Computed values

YScRh2Ga4 (Amm2)
functional: DFT-r2SCAN
real part of the dielectric function at 633 nm: -3.3
ε″(633 nm): 16

Ti2VP3O12 (R-3c, no. 167)
functional: r2SCAN+U
stiffness coefficient c11: 247 GPa
stiffness coefficient c12: 115 GPa
stiffness coefficient c13: 97.2 GPa
stiffness coefficient c33: 198 GPa
stiffness coefficient c44: 71.3 GPa
stiffness coefficient c14: -1.8 GPa

UCuSb2 (uranium copper antimonide) (P2_1/m, no. 11)
functional: DFT-r2SCAN
U 6d partial density of states at the Fermi level per eV per U atom: 0.25
U 5f partial density of states at the Fermi level per eV per U atom: 0.93
Cu 3d partial density of states at the Fermi level per eV per Cu atom: 0.053
Sb 5s partial density of states at the Fermi level per eV per Sb atom: 0.018
Sb 5p partial density of states at the Fermi level per eV per Sb atom: 0.17

intermetallic Y3Pd12Cu (P4/mmm, no. 123)
functional: DFT-r2SCAN
magnetic moment: 0.02 μB per atom

intermetallic Ti4Ni3Ga (R-3m, no. 166)
functional: DFT-r2SCAN
N(EF): 1.09 per eV per atom

intermetallic Ta5Ru6Cu (Immm, no. 71)
functional: DFT-r2SCAN
average Bader volume of Ta: 13.0 Å3
average Bader volume of Ru: 17.6 Å3
average Bader volume of Cu: 11.8 Å3

K2EuNb5O15 (potassium europium niobium oxide) (Pbam, no. 55)
functional: DFT-r2SCAN
mh* (∥ c): 2.2 m_e
b-axis hole effective mass: 25 m_e
hole effective mass along the a axis: 30 m_e

intermetallic TiCo4Zn3 (I4/mmm, no. 139)
functional: DFT-r2SCAN
first-neighbor distance r(Co–Zn): 2.48 Å
first-neighbor distance r(Ti–Co): 2.52 Å

Y2TiTaSi2 (yttrium titanium tantalum silicide) (P-4m2, no. 115)
functional: DFT-r2SCAN
EFG tensor eigenvalue Vzz for Ta: -6.61 ×10²¹ V/m²
EFG asymmetry parameter η at the Ta site: 0.00
abs(CQ) for Ta: 507 MHz
highest nuclear quadrupole resonance frequency of tantalum: 109 MHz
EFG tensor eigenvalue Vzz for Si: 0.32 ×10²¹ V/m²
EFG asymmetry parameter η at the Si site: 0.14

NiSbO9P2 (Pnma, no. 62)
functional: r2SCAN+U
splitting between the top valence band and the next same-spin band: 0.00 eV

NbO2F (Amm2)
functional: DFT-r2SCAN
hull distance: 110 meV per atom
atomization energy per atom: 6.24 eV per atom
density: 3.95 g/cm3
experimental value: NbO2F (cubic, Pm-3m): density 4 g/cm³ (298 K)

LaBC (P2_12_12_1, no. 19)
functional: DFT-r2SCAN
average Bader volume of La: 21.4 Å3
average Bader volume of B: 7.9 Å3
average Bader volume of C: 17.7 Å3

intermetallic Y5Ru4Zn (P4/mmm, no. 123)
functional: DFT-r2SCAN
maximum ρλ over the transport axes: 11.3 ×10⁻¹⁶ Ω m²

La2MgCu3Ge4 (lanthanum magnesium copper germanide) (P-4m2, no. 115)
functional: DFT-r2SCAN
real part of the dielectric function at 633 nm: 2.3
ε″(633 nm): 20

intermetallic RhPd2Pt2 (C2/m, no. 12)
functional: DFT-r2SCAN
V/N: 14.9 Å³ per atom

olivine-type Mn2SiS4
functional: DFT-r2SCAN
mean atoms-in-molecules (AIM) charge on Mn: 1.30 e
mean atoms-in-molecules (AIM) charge on Si: 2.69 e
mean atoms-in-molecules (AIM) charge on S: -1.32 e